Calculated properties

Ti2In5 on AlAs(001) by r2SCAN with HSE06 band edges (remark: this method failed its lab check) → electron barrier 0.71 eV, hole barrier 1.28 eV
single-layer antimonene contacted by Zr(10$\bar{1}$0) by r2SCAN+rVV10 (remark: the sheet didn't stay whole) → unrelaxed work of separation 5.246 J/m², spacing 1.244 Å, work function of the contact 3.699 eV, change of vacuum level on adding the sheet 0.809 eV
Ta$_4$AlC$_3$(0001)/CaF$_2$(110) Schottky contact by r2SCAN+rVV10 with HSE06 band edges (remark: this method failed a lab check: a barrier's change between two metals on one substrate) → electron barrier 2.14 eV, hole barrier 7.35 eV
ScAl$_3$(100) grown on InSe(0001) (P6$_3$/mmc) by r2SCAN+rVV10 (remark: this method failed a lab check: work of separation) → work of separation 0.73 J/m²
ZrGe$_2$ on a GaAs(110) substrate by r2SCAN with HSE06 band edges (remark: this method failed a lab check: a barrier's change between two contacts on one III–V crystal; this method failed a lab check: a barrier's change between two nitrides or other such compounds on Si or Ge) → electron barrier 0.30 eV, hole barrier 0.93 eV
a-ZrO$_2$ with a largely disordered BeIr overlayer, with 4.5 O/nm² at the interface by r²SCAN (remark: a learned potential made the glass; this method failed its lab check) → effective work function 4.361 eV
heterojunction formed by Si$_{0.75}$Ge$_{0.25}$ on (110)-oriented Si by r²SCAN (remark: the alloy is an ordered stand-in) → valence band offset (Si0.75Ge0.25 less Si) 0.18 eV, conduction band offset (Si0.75Ge0.25 less Si) -0.09 eV
R-3m CuAlO2(01-12) on R-3m SrCN2(01-12) by r2SCAN+rVV10 → work of separation 0.74 J/m², shortest distance across 2.01 Å, interface dipole 1.38 eV
NbB(010) grown on BiO$_2$(001) by r2SCAN+rVV10 → shortest distance across 1.78 Å, interface dipole -1.45 eV
ScAl$_3$N$_4$(010) [wurtzite (11-20)] grown on GeSb$_2$Te$_4$(0001) by r2SCAN+rVV10 → work of separation 0.44 J/m², shortest distance across 2.91 Å, interface dipole -0.07 eV
CuAu(101) on KBr(110) (rock salt structure) by r2SCAN+rVV10 with HSE06 band edges → electron barrier 2.52 eV
Ta(110) deposited on BaO-ended cubic perovskite-type BaZrO$_3$(001) by r2SCAN+rVV10 (remark: this method failed a lab check: a work of adhesion's change between two substrates) → work of separation 1.08 J/m², work of adhesion (at most twice the metal's surface energy) 1.08 J/m², contact angle 128 degrees
Y on CdZnTe2(110) by r²SCAN → interface energy -1.81 J/m²
amorphous GaYO3 on 3C-SiC by r²SCAN (remark: a learned potential made the glass; this method failed its lab check) → insulator density 4.961 g/cm³, insulator's optical permittivity 3.523
O in place of As at the interface of NiAl(001) on GaAs(001), 1.56×10¹⁴ per cm² by HSE (remark: a coarse k-mesh; an idealized interface; the same calculation in r2SCAN failed its lab check on Si and Ge) → shift of the electron barrier (doped less clean) 0.07 eV
rhombohedral Al$_2$O$_3$(01$\bar{1}$2)/HfO$_2$(001) (Pbca) heterostructure by r2SCAN+rVV10 with HSE06 band edges → valence offset (film less substrate) -0.28 eV, conduction offset (film less substrate) 1.90 eV
a-HfO$_2$ with a Fe$_3$Cr overlayer by r²SCAN (remark: a learned potential made the glass; this method failed a lab check: effective work function on HfO₂) → effective work function 4.174 eV
AlInAs$_2$(112) [zincblende (110)]/InGaP$_2$(100) [zincblende (110)] heterostructure, lattice match 3 by HSE (remark: not checked against measurements) → valence offset (film less substrate) 0.29 eV, conduction offset (film less substrate) -0.09 eV
tetragonal YSi$_2$(001)/GaO$_2$H(100) Schottky contact by r2SCAN+rVV10 with HSE06 band edges (remark: this method failed a lab check: a barrier's change between two metals on one substrate) → electron barrier 0.56 eV, hole barrier 4.96 eV
interface of Ga$_{0.4375}$In$_{0.5625}$P with GaP$_{0.5625}$As$_{0.4375}$ on a (001) GaAs substrate by HSE06 + spin-orbit coupling → electron barrier from the first layer into the second 0.145 eV, hole barrier from the first layer into the second -0.269 eV, calculated first layer's gap 1.835 eV, calculated second layer's gap 1.711 eV
β-Al0.5Ga1.5O3/β-Al0.25In0.25Ga1.5O3 on β-Al0.25In0.25Ga1.5O3(−201) by a dielectric-dependent hybrid + spin-orbit coupling (remark: this method failed a lab check: barrier for holes) → hole barrier from the first layer into the second -0.054 eV
interface of PbTiO$_3$ with LaGaO$_3$ on a (001) PbTiO$_3$ substrate by a dielectric-dependent hybrid + spin-orbit coupling (remark: this method failed a lab check: barrier for electrons) → electron barrier from the first layer into the second 2.021 eV
ZrS$_3$/GeI$_2$ heterobilayer by HSE06 with r2SCAN's spin-orbit shift → calculated lower sheet's gap 2.665 eV, calculated upper sheet's gap 2.013 eV
CuInSe$_2$(103)/CuGaSe$_2$(103) heterostructure, lattice match 3 by r2SCAN+rVV10 (remark: not checked against measurements) → valence offset (film less substrate) 0.01 eV, conduction offset (film less substrate) -0.55 eV